First-principles data

a missing oxygen atom near the interface of o-HfO2(100) on a-SiO2 (depth into orthorhombic HfO2 from interface 1: 0.3 Å) was studied in HISS (remark: one site in one model; includes a wider rearrangement of the stack; the same calculation in HSE06 missed its lab check), where its transition level above valence band of orthorhombic HfO2 (+2/0) equals 4.48 eV.